Task: estimate the MACE-MPA-0 (machine-learned potential) result for YSc2In3Te4S2 [C2] (remark: doubtful: the cell and its end members may not have kept one structure).
Answer: E_mix (ref. YSc2In3Te6 and YSc2In3S6, both C2/m) 1.364 meV per atom